tetragonal Be3P2 (space group I41/acd) / r²SCAN / shear modulus G: 77 GPa / Young modulus: 182 GPa
triclinic La6O8(O2) (space group P-1) / r²SCAN / total magnetic moment per atom: 0.00 μB/atom
monoclinic AlTaWO7 (space group P21) / r²SCAN+rVV10 / calculated minimum direct band gap: 1.76 eV
orthorhombic Sr3PbSe4 (space group Cmcm) / HSE06 / calculated band gap Eg: 1.28 eV
rhombohedral SrFe4V2O12 (space group R-3) / r²SCAN+U / ρ_calc: 4.54 g/cm³ / decomposition energy (negative if stable): 100 meV per atom
trigonal CuGe3 (space group P-3m1) / r²SCAN / cell volume per atom: 19.8 A^3/atom
orthorhombic ScZrF7 (010) surface (space group Cmcm) / r²SCAN+rVV10 / valence band maximum below the vacuum level: 9.90 eV
tetragonal La2O2Se (001) surface (space group I4/mmm) / r²SCAN+rVV10 / surface energy per unit area: 0.99 J/m2
orthorhombic LiGdHfO4 (space group Pnnm) / r²SCAN (remark: the magnetic order is undecided) / total magnetic moment per atom: 1.00 μB/atom
monoclinic MgAl2Se4 (10-1) surface (space group Pm) / r²SCAN+rVV10 (remark: may be polar) / surface energy per unit area: 0.51 J/m2
Be2SiON2 (space group I-4m2) / r²SCAN / ρ_calc: 3.18 g/cm³ / decomposition energy (negative if stable): 31 meV per atom / cohesive energy (E_coh): 6.01 eV atom⁻¹
orthorhombic LuZn3WN5 (space group Ima2) / r²SCAN / cell volume per atom: 12.4 A^3/atom
rhombohedral LaCr3As3 (space group R3m) / r²SCAN+rVV10 / total magnetic moment per atom: 0.41 μB/atom
hexagonal Ag2RhHfO5 (space group P63mc) / r²SCAN / ρ_calc: 8.70 g/cm³ / decomposition energy (negative if stable): 251 meV per atom / cohesive energy (E_coh): 4.91 eV atom⁻¹ / N(EF): 0.27 per eV per atom
TiIr2O6 (space group C2/m) / r²SCAN / total magnetic moment per atom: 0.00 μB/atom
triclinic Nb2SiO5 (space group P-1) / r²SCAN / cell volume per atom: 11.8 A^3/atom